LiInPCl (R3m, #160), at 8 GPa by PBE+D3 -> average volume per atom 18.3 A^3/atom
LaYAl2S6 (R32, #155) by HSE06@PBE -> calculated band gap E_g 2.38 eV